Computed values

Hf2Si (space group I4/mcm) by LDA → modulus of elasticity in shear 107 GPa, Young's modulus (Y) 262 GPa
CoZr3 (space group Cmcm) by r²SCAN → modulus of elasticity in shear 39 GPa, Young's modulus (Y) 105 GPa